According to rVV10, B2 YSb has a calculated bandgap energy of 0.00 eV.